Calculated properties

| Formula | Space group | System | Method | Remark | Result |
|---|---|---|---|---|---|
| (11-20)-oriented NaNiO6I surface | P312 | slab thickness = 9.9 Å | PBEsol+DMFT | - | maximum PM-phase persistent d-shell moment 1.738 μ_B; maximum instantaneous local moment of a d shell 1.973 μ_B |
| Ba4FeBi3O12 | Im-3m | - | PBEsol+DMFT | - | maximum PM-phase persistent d-shell moment 4.384 μ_B; maximum instantaneous local moment of a d shell 4.460 μ_B |
| IrFe8 intermetallic | I4/mmm | - | PBEsol+DMFT | - | maximum PM-phase persistent d-shell moment 0.788 μ_B; maximum instantaneous local moment of a d shell 1.993 μ_B; quasiparticle mass enhancement 1/Z 2.010 |
| Fe2Al3Si | Fd-3m | - | PBEsol+DMFT | - | maximum PM-phase persistent d-shell moment 0.245 μ_B; maximum instantaneous local moment of a d shell 1.643 μ_B |
| V2CrCo intermetallic | P4/mmm | - | PBEsol+DMFT | - | maximum PM-phase persistent d-shell moment 0.466 μ_B; maximum instantaneous local moment of a d shell 1.893 μ_B; quasiparticle mass enhancement 1/Z 1.520 |
| MnFeAu4Ag12 intermetallic | P-1 | - | PBEsol+DMFT | - | maximum PM-phase persistent d-shell moment 3.826 μ_B; maximum instantaneous local moment of a d shell 3.903 μ_B |
| magnesium lanthanum niobium oxide MgLa2NbO6 | R-3 | - | PBEsol+DMFT | - | maximum PM-phase persistent d-shell moment 0.776 μ_B; maximum instantaneous local moment of a d shell 1.467 μ_B |
| Hf4Mn intermetallic | I4/m | - | PBEsol+DMFT | - | maximum PM-phase persistent d-shell moment 0.158 μ_B; maximum instantaneous local moment of a d shell 1.779 μ_B; quasiparticle mass enhancement 1/Z 1.055 |
| Nb2ZnAl3 intermetallic | P63/mmc | - | PBEsol+DMFT | - | maximum PM-phase persistent d-shell moment 0.074 μ_B; maximum instantaneous local moment of a d shell 1.744 μ_B |
| ScNiF5 | C2/c | - | PBEsol+DMFT | not the ground state | maximum PM-phase persistent d-shell moment 1.927 μ_B; maximum instantaneous local moment of a d shell 1.946 μ_B |
| Fe3PtPd2 intermetallic | Pmmm | (110) facet, slab thickness = 6.5 Å | PBEsol+DMFT | - | maximum PM-phase persistent d-shell moment 2.876 μ_B; maximum instantaneous local moment of a d shell 2.980 μ_B |
| Sr3VSi2O8 | P-3m1 | - | PBEsol+DMFT | - | maximum PM-phase persistent d-shell moment 2.920 μ_B; maximum instantaneous local moment of a d shell 2.996 μ_B |